Compound  Symmetry  Case  Theory  Remark  Result
clean Si(001)-2×1  -  band of the wag of SiH2 bonded to Cl and Ge (one mode per cell) at the reacting site after the step SiH3Cl(g) → SiH2Cl* + H* (at the two atoms of one dimer (bare Si and bare Ge)), 2.4 nm² cell  GGA-PBEsol  the product may have lower forms  harmonic wavenumber 736 cm-1
initially bare monoclinic HfO2(-111), then modified (added HCl: 10.7 per nm²)  -  recoil ejection of HCl from the surface, kick along the outward normal to the group HCl as a whole, which has no covalent bonds to the surface and whose Cl lies 2.95 Å below the highest atom, 1.31 nm² cell at 0 K, one trajectory after a recoil of 0.4301 eV  r2SCAN molecular dynamics  may be off, as the trajectory didn't conserve energy well  gain in potential energy (at 292.3 fs) 0.24 eV; gain in potential energy (at 347.8 fs) 0.26 eV; gain in potential energy (at 406.3 fs) 0.27 eV
amorphous-phase GeSe2  -  one H2O molecule  transition-state theory on r2SCAN+rVV10  not checked against measurements; a learned potential made the glass; uncertain by an order of magnitude or more; a real film may be far more permeable; in some cells a lower path may be missing, or the top is approximate, as no saddle converged, or one of the path's saddles is unconfirmed, so the barrier may be too low  log10 of the permeability in mol/(m s Pa) (dilute gas, 200 °C, median over 5 cells) -15.8; log10 of the permeability in mol/(m s Pa) (dilute gas, 400 °C, median over 5 cells) -15.5
Al2Ti  Cmmm  antisite disorder, long-range order parameter 0.74, where 1 is ordered and 0 random, begun with parallel moments, atoms at rest, averaged over directions, two spin channels in parallel  r2SCAN + Kubo-Greenwood on PBEsol geometries  not checked against measurements; spin mixing could raise it; this functional tends to overestimate metals' moments; relaxed without spin  residual resistivity 147 μΩ cm
a-In-Zn-O (cation ratio In:Zn = 1:3)  -  O atom (neighbours Zn at 1.98 Å (which has 4 O), Zn at 2.02 Å (4 O), In at 2.17 Å (5 O), In at 2.37 Å (6 O)), defect-free, melt-quenched sample 6, broadened by 1 eV, energy scale aligned to the experimental peak of ZnO  LAK with a full core hole on r2SCAN geometries  such values missed their lab check; a learned potential made the glass  onset of the O K-edge absorption (where the cross-section reaches 0.25 Mb) 531.43 eV; centroid of the O K-edge absorption (over 528 to 548 eV) 538.02 eV; peak energy of the O K-edge absorption (1st of 3 peaks) 533.6 eV; peak energy of the O K-edge absorption (2nd of 3 peaks) 536.9 eV; peak energy of the O K-edge absorption (3rd of 3 peaks) 541.5 eV
InAlP2:Zn (P-4m2, [Zn] = 3.4×10²⁰ cm⁻³, 3.12% of Al sites)  -  ordered alloy phase, periodic dopants in the neutral charge state, undoped r2SCAN lattice vectors, spin-orbit effects omitted  TASK on r2SCAN geometries  not checked against measurements  shift of the valence band edge on doping (aligned at the host's cores) 0.063 eV; spectral weight kept by the valence band edge 94 %; share of the valence band edge on Zn 1.5 %; shift of the conduction band edge on doping (aligned at the host's cores) 0.034 eV; spectral weight kept by the conduction band edge 99 %; share of the conduction band edge on Zn 0.3 %
ZB GaN containing 4.17% strontium and 4.17% zirconium (cation basis)  -  unstressed, disorder represented by a single Ga44Sr2Zr2N48 quasirandom cell  r2SCAN+rVV10  -  volume per cation site 23.57 Å³
hydroxylated (0001) surface of hexagonal La2O3 with 10.0 OH groups per nm²  -  O atom (in C4H13HfN2O; bonded to H and Hf; accepting an H bond from O) of the adsorbed product of the step O-Hf(NMe2)3* + H2O → O-Hf(NMe2)2(OH)* + HNMe2 (earlier: Hf(NMe2)4 binds at O-H and loses NMe2 as HNMe2), adsorbate coverage of 0.83 per nm²  PBEsol ΔSCF on r2SCAN+rVV10 geometries  its lab check passed, but had no case like this; one of several forms of this termination; the surface is metastable, as it has a lower form; the product may have lower forms; a little less sure, as it converged slowly  core-level O 1s binding energy (from the vacuum level of the adsorbate-free surface, calibrated to one measured line) 534.40 eV
α-quartz SiO2  P3221  O vacancy defect complexed with a substitutional Zr impurity at the Si site, M_tot = 0 μ_B at q = 0, M_tot = 1 μ_B at q = -1  HISS  such values missed their lab check  relaxation energy (charge 0, from the geometry of charge -1) 1.12 eV; Huang Rhys factor (charge 0, from the geometry of charge -1) 25; effective phonon energy (charge 0, along the 0/-1 configuration coordinate) 35 meV; relaxation energy (charge -1, from the geometry of charge 0) 1.10 eV; Huang Rhys factor (charge -1, from the geometry of charge 0) 25; effective phonon energy (charge -1, along the 0/-1 configuration coordinate) 35 meV
β-Si3N4(0001) with 6.0 NH2 and 6.0 NH per nm²  -  etch step (*N)2ZrF2 + HF(g) → (*N)ZrF3 + *NH (HF breaking the Zr-N back bond; once the site has reacted with 1 HF; Zr in place of the reacting Si atom; the site also has a dative bond to *NH; the site also has a dative bond to *NH2), 1.50 nm² cell  HSE06-D3(BJ)//r2SCAN+rVV10  r2SCAN+rVV10 missed its lab check on barriers; a higher saddle may lie on the way; the saddle covers only a later part of the step; the saddle covers only part of the step; the saddle may be that of another motion  reverse barrier 0.80 eV
alpha-Al2O3  -  substitutional Mo impurity at the Al site, charge 0, spin 3/2, about C3 symmetry, nucleus: Al with 6 O at 1.82 to 1.99 Å, 3.27 Å from the atom with the most spin, mean of 3 alike  DD-PBE0 on HSE06 geometries  the sign means little, as η is near 1  quadrupole coupling eQVzz/h of ²⁷Al -2.99 MHz
MoN  Pnma  Cl at a vacancy trap on the Mo sublattice, Cl at Mo vacancy, 5 Mo and 6 N neighbours, host N displaced off lattice sites, vacancy formation included, Cl from HCl releasing H2, elemental Mo reference  PBEsol on rescaled r2SCAN geometries  not checked against measurements; the defect's cell may have distorted, which slightly raises its energy  solution energy (without zero-point energy) 6.12 eV; solution energy (with zero-point energy from r2SCAN) 6.13 eV